Calculated properties

crystal & space group & functional & result \\
\hline
La3Ni4Sn2 & C2/m & DFT (r2SCAN) & average QTAIM charge of La 1.33 e; average QTAIM charge of Ni -0.67 e; average QTAIM charge of Sn -0.64 e \\
Ni$_{2}$PdZn$_{8}$ & C2/m & DFT (r2SCAN) & average QTAIM charge of Ni -0.31 e; average QTAIM charge of Pd -0.67 e; average QTAIM charge of Zn 0.16 e \\
SrAuGa3 & Cmcm & DFT (r2SCAN) & average QTAIM charge of Sr 1.41 e; average QTAIM charge of Au -1.18 e; average QTAIM charge of Ga -0.07 e \\
NaAgCuBr$_{5}$ & C2/c & r2SCAN+U+rVV10 & average QTAIM charge of Na 0.90 e; average QTAIM charge of Ag 0.67 e; average QTAIM charge of Cu 0.75 e; average QTAIM charge of Br -0.46 e \\
VIrSi & P$\bar{6}$m2 & DFT (r2SCAN) & average QTAIM charge of V 1.19 e; average QTAIM charge of Ir -1.71 e; average QTAIM charge of Si 0.52 e \\
Ca7H12At2 & P-6 & DFT (r2SCAN) & average QTAIM charge of Ca 1.49 e; average QTAIM charge of H -0.75 e; average QTAIM charge of At -0.74 e \\
HfNiPtAl & F$\bar{4}$3m & DFT (r2SCAN) & average QTAIM charge of Hf 1.75 e; average QTAIM charge of Ni -0.81 e; average QTAIM charge of Pt -2.52 e; average QTAIM charge of Al 1.59 e \\
BaLa$_{2}$CuO$_{5}$ & I4cm & r2SCAN+U & average QTAIM charge of Ba 1.56 e; average QTAIM charge of La 2.07 e; average QTAIM charge of Cu 1.04 e; average QTAIM charge of O -1.35 e \\
Hf$_{4}$IrAu & P4/mmm & DFT (r2SCAN) & average QTAIM charge of Hf 0.85 e; average QTAIM charge of Ir -1.91 e; average QTAIM charge of Au -1.48 e \\
La2PtAl & Amm2 & DFT (r2SCAN) & average QTAIM charge of La 1.24 e; average QTAIM charge of Pt -2.53 e; average QTAIM charge of Al 0.04 e \\
C28H24O4S4 & P-1 & r2SCAN+rVV10 & average QTAIM charge of C 0.07 e; average QTAIM charge of H 0.10 e; average QTAIM charge of O -1.18 e; average QTAIM charge of S 0.13 e \\
SrAs$_{2}$ & Pnma & r2SCAN+rVV10 & average QTAIM charge of Sr 1.39 e; average QTAIM charge of As -0.70 e \\
ordered SrMg$_{0.2}$Zn$_{0.8}$ & P4/mmm & DFT (r2SCAN) & average QTAIM charge of Sr 1.21 e; average QTAIM charge of Mg -0.91 e; average QTAIM charge of Zn -1.28 e \\
Zr$_{2}$AuSb$_{3}$ & P$\bar{4}$m2 & DFT (r2SCAN) & average QTAIM charge of Zr 1.53 e; average QTAIM charge of Au -0.85 e; average QTAIM charge of Sb -0.74 e \\
ordered RbMg$_{1.5}$Hg$_{0.5}$F$_{6}$ & R$\bar{3}$m & DFT (r2SCAN) & average QTAIM charge of Rb 0.94 e; average QTAIM charge of Mg 1.79 e; average QTAIM charge of Hg 1.78 e; average QTAIM charge of F -0.75 e \\
Zr$_{6}$FeCu & I4/mmm & DFT (r2SCAN) & average QTAIM charge of Zr 0.48 e; average QTAIM charge of Fe -1.39 e; average QTAIM charge of Cu -1.27 e \\
C$_{9}$H$_{8}$Br$_{2}$O & P2$_{1}$/c & r2SCAN+rVV10 & average QTAIM charge of C 0.04 e; average QTAIM charge of H 0.14 e; average QTAIM charge of O -1.22 e; average QTAIM charge of Br -0.14 e \\
Rh$_{3}$Pb$_{2}$Se$_{2}$ & R$\bar{3}$m & DFT (r2SCAN) & average QTAIM charge of Rh -0.16 e; average QTAIM charge of Pb 0.69 e; average QTAIM charge of Se -0.45 e \\
YRh2B & P6222 & DFT (r2SCAN) & average QTAIM charge of Y 1.77 e; average QTAIM charge of Rh -0.83 e; average QTAIM charge of B -0.10 e \\
LiIn$_{2}$PaTe$_{4}$ & P2/m & r2SCAN+rVV10 & average QTAIM charge of Li 0.90 e; average QTAIM charge of In 0.56 e; average QTAIM charge of Pa 1.83 e; average QTAIM charge of Te -0.96 e \\
Ruddlesden–Popper Ba$_{3}$Zr$_{2}$O$_{7}$ & - & DFT (r2SCAN) & average QTAIM charge of Ba 1.56 e; average QTAIM charge of Zr 2.63 e; average QTAIM charge of O -1.42 e \\
Zr$_{2}$RhIr$_{3}$Si$_{4}$ & P$\bar{4}$m2 & DFT (r2SCAN) & average QTAIM charge of Zr 1.79 e; average QTAIM charge of Rh -1.01 e; average QTAIM charge of Ir -2.64 e; average QTAIM charge of Si 1.34 e \\
Y$_{4}$ZrSb$_{5}$ & I4/mmm & r2SCAN+rVV10 & average QTAIM charge of Y 1.71 e; average QTAIM charge of Zr 1.58 e; average QTAIM charge of Sb -1.69 e \\
Sc$_{11}$Nb$_{3}$O$_{24}$ & P1 & DFT (r2SCAN) & average QTAIM charge of Sc 2.12 e; average QTAIM charge of Nb 2.88 e; average QTAIM charge of O -1.33 e \\
KNa$_{2}$CrO$_{4}$ & I222 & r2SCAN+U & average QTAIM charge of K 0.85 e; average QTAIM charge of Na 0.88 e; average QTAIM charge of Cr 2.08 e; average QTAIM charge of O -1.17 e \\
La$_{4}$PdAl & P2$_{1}$/m & DFT (r2SCAN) & average QTAIM charge of La 0.84 e; average QTAIM charge of Pd -1.79 e; average QTAIM charge of Al -1.59 e \\
ordered Cs$_{0.5}$Rb$_{0.5}$Po$_{2}$ & P4/mmm & r2SCAN+rVV10 & average QTAIM charge of Cs 0.74 e; average QTAIM charge of Rb 0.77 e; average QTAIM charge of Po -0.38 e \\
Sr2PdPt & Fm-3m & DFT (r2SCAN) & average QTAIM charge of Sr 1.33 e; average QTAIM charge of Pd -1.10 e; average QTAIM charge of Pt -1.56 e \\
WCl$_{3}$ & P1 & r2SCAN+U+rVV10 & average QTAIM charge of W 1.55 e; average QTAIM charge of Cl -0.52 e \\
Ca8In2Sn & C2/m & DFT (r2SCAN) & average QTAIM charge of Ca 1.18 e; average QTAIM charge of In -3.20 e; average QTAIM charge of Sn -3.07 e \\
Sc$_{2}$CrGaC & P4/mmm & DFT (r2SCAN) & average QTAIM charge of Sc 1.58 e; average QTAIM charge of Cr 0.57 e; average QTAIM charge of Ga -1.58 e; average QTAIM charge of C -2.14 e \\
Sr$_{3}$Ag$_{9}$In$_{2}$ & Immm & DFT (r2SCAN) & average QTAIM charge of Sr 1.40 e; average QTAIM charge of Ag -0.49 e; average QTAIM charge of In 0.08 e \\